DFT results

r2SCAN on r2SCAN+rVV10 geometries gives a C atom (bonded to H and 2 C; one of 3 alike) of intact adsorbed pyridine on Ir(111), with a quarter layer of O in fcc hollows (2×2) (coverage 0.98 per nm²) (remark: at best metastable, as a reacted form is lower) a Bader charge on C in the ground state of 0.06 e, a Q_Bader of C (final state, incl. core-hole charge) of -1.26 e, an extra electrons in the adsorbate's Bader volumes with the core hole relative to the ground state (overestimate of charge transfer) of 0.69 and an initial-state ΔBE(C 1s) range across like atoms (max − min) of 0.28 eV. r2SCAN on r2SCAN+rVV10 geometries predicts that a C atom (in CH3; bonded to 3 H, and to Al of the surface) of reacted AlMe2Cl (split into CH3AlCl (on Al and N) and CH3 (on Al)) on bare AlN(10-10) (coverage 1.08 per nm²) (remark: other products may be lower) has a Bader charge on C in the ground state of -0.66 e, a Q_Bader of C (final state, incl. core-hole charge) of -1.36 e and an extra electrons in the adsorbate's Bader volumes with the core hole relative to the ground state (overestimate of charge transfer) of 0.18. r2SCAN on r2SCAN+rVV10 geometries predicts that a C atom (in C9H16HfN2; bonded to 3 H and N; one of 3 alike) of the adsorbed product of the step O-Hf(C5H5)(NMe2)2* + H → O-Hf(C5H5)(NMe2)(NMeCH2)* + H2 (earlier: HfCp(NMe2)3 binds at O-H and loses NMe2 as HNMe2) on α-cristobalite SiO₂(101) slab with single (Q3) silanols at a coverage of 4.9 nm⁻² (0.61 nm⁻² coverage) (remark: the product may have lower forms) has a Bader charge on C in the ground state of 0.35 e, a Q_Bader of C (final state, incl. core-hole charge) of -0.78 e, an extra electrons in the adsorbate's Bader volumes with the core hole relative to the ground state (overestimate of charge transfer) of 0.09 and an initial-state ΔBE(C 1s) range across like atoms (max − min) of 0.30 eV. r2SCAN on r2SCAN+rVV10 geometries predicts that a C atom (in C6H4N3; bonded to H and 2 C; one of 4 alike) of reacted benzotriazole (split into C6H4N3 (on Zr) and H (on O)) on monoclinic ZrO₂(1̄11) hydroxylated to 4.5 bridged OH groups/nm² (0.75 nm⁻² coverage) (remark: other products may be lower) has a Bader charge on C in the ground state of -0.07 e, a Q_Bader of C (final state, incl. core-hole charge) of -1.23 e, an extra electrons in the adsorbate's Bader volumes with the core hole relative to the ground state (overestimate of charge transfer) of 0.12 and an initial-state ΔBE(C 1s) range across like atoms (max − min) of 0.10 eV. r2SCAN on r2SCAN+rVV10 geometries predicts that a C atom (bonded to 2 H, C and Zn) of intact adsorbed ZnEt2 on hydroxylated monoclinic HfO2(-111), with 2.3 terminal OH and 2.3 bridging OH per nm² (coverage 0.76 per nm²) has a Bader charge on C in the ground state of -0.28 e, a Q_Bader of C (final state, incl. core-hole charge) of -1.10 e and an extra electrons in the adsorbate's Bader volumes with the core hole relative to the ground state (overestimate of charge transfer) of 0.18. r2SCAN on r2SCAN+rVV10 geometries predicts that a C atom (in C5H9O2; bonded to 2 O and C) of reacted tBuCOOH (split into C5H9O2 (on Ti) and H (on Ti)) on bare TiN(100) (coverage 0.86 per nm²) (remark: other products may be lower) has a Bader charge on C in the ground state of 1.63 e, a Q_Bader of C (final state, incl. core-hole charge) of 0.42 e and an extra electrons in the adsorbate's Bader volumes with the core hole relative to the ground state (overestimate of charge transfer) of 0.91. r2SCAN gives C trapped at a vacancy of Pt in PtAl₂ [No. 225] (C coordinated by 8 Al) a partial charge on carbon from Bader analysis of -2.80 e and a volume of the C atom's Bader basin of 22.5 Å³. r2SCAN on r2SCAN+rVV10 geometries gives a C atom (bonded to 3 H and N; one of 2 alike) of intact adsorbed SiH3(NMe2) on clean amorphous InGaZnO₄ surface (0.86 nm⁻² coverage) (remark: one small patch, and a learned potential made the glass; at best metastable, as a reacted form is lower) a Bader charge on C in the ground state of 0.28 e, a Q_Bader of C (final state, incl. core-hole charge) of -0.80 e, an extra electrons in the adsorbate's Bader volumes with the core hole relative to the ground state (overestimate of charge transfer) of 0.19 and an initial-state ΔBE(C 1s) range across like atoms (max − min) of 0.33 eV. r2SCAN on r2SCAN+rVV10 geometries predicts that a C atom (bonded to 3 H and O) of intact adsorbed MeOH on clean Si(100)-p(2×2) surface with asymmetric dimers (0.85 nm⁻² coverage) (remark: less sure, as electrons probably drifted into a level that the hole pulls down) has a Q_Bader of C (final state, incl. core-hole charge) of -0.68 e and an extra electrons in the adsorbate's Bader volumes with the core hole relative to the ground state (overestimate of charge transfer) of 0.30. r2SCAN on r2SCAN+rVV10 geometries gives a C atom (in C4H10AlO; bonded to 3 H and C; one of 2 alike) of reacted AlMe2(OiPr) (split into C4H10AlO (on Ru) and CH4 (with H from the slab, with no bond to the surface)) on ruthenium (0001) bearing a complete H adlayer in the fcc positions (0.99 nm⁻² coverage) (remark: other products may be lower) a Bader charge on C in the ground state of 0.06 e. r2SCAN on r2SCAN+rVV10 geometries gives a C atom (bonded to 3 H and Ga, and to Ni of the surface) of intact adsorbed GaMe3 on bare NiSi(010), in the setting Pnma, whose b is the shortest axis (coverage 0.89 per nm²) (remark: the thin slab distorts; the surface is metastable, as it has a lower form; at best metastable, as a reacted form is lower) a Bader charge on C in the ground state of -0.34 e, a Q_Bader of C (final state, incl. core-hole charge) of -1.19 e and an extra electrons in the adsorbate's Bader volumes with the core hole relative to the ground state (overestimate of charge transfer) of 0.56. r2SCAN predicts that the carbon interstitial (Cᵢ) in Mo [No. 229] (ground-state configuration, C adjacent to 6 Mo) has a partial charge on carbon from Bader analysis of -1.49 e and a volume of the C atom's Bader basin of 8.8 Å³. r2SCAN on r2SCAN+rVV10 geometries predicts that a C atom (in C2H6N; bonded to 3 H and N; one of 2 alike) of the adsorbed product of the step SiMe3* → SiMe2* + Me* (earlier: SiMe3(NMe2) dissociates at its bond to NMe2) on clean Cu(111) surface (1.14 nm⁻² coverage) (remark: the product may have lower forms) has a Bader charge on C in the ground state of 0.37 e, a Q_Bader of C (final state, incl. core-hole charge) of -0.75 e and an extra electrons in the adsorbate's Bader volumes with the core hole relative to the ground state (overestimate of charge transfer) of 0.60. r2SCAN on r2SCAN+rVV10 geometries predicts that a C atom (bonded to 3 H and F) of intact adsorbed CH3F on amorphous Al₂O₃ with a surface OH density of 7.2 nm⁻² (0.90 nm⁻² coverage) (remark: one small patch, and a learned potential made the glass; the surface is metastable, as it has a lower form) has a Bader charge on C in the ground state of 0.41 e. r2SCAN on r2SCAN+rVV10 geometries gives a C atom (in CH3; bonded to 3 H, and to Si of the surface) of reacted AlMe2Cl (split into CH3AlCl (on Co and Si) and CH3 (on Si)) on bare CoSi2(111), ending in a Si-Co-Si trilayer (coverage 0.91 per nm²) (remark: other products may be lower) a Bader charge on C in the ground state of -0.75 e, a Q_Bader of C (final state, incl. core-hole charge) of -1.37 e and an extra electrons in the adsorbate's Bader volumes with the core hole relative to the ground state (overestimate of charge transfer) of 0.44. r2SCAN on r2SCAN+rVV10 geometries predicts that a C atom (bonded to O and Ru; one of 2 alike) of gaseous dicarbonyl(cyclopentadienyl)(ethyl)ruthenium (RuCpEt(CO)2) (isolated molecular species) has a Bader charge on C in the ground state of 0.97 e and a Q_Bader of C (final state, incl. core-hole charge) of 0.36 e.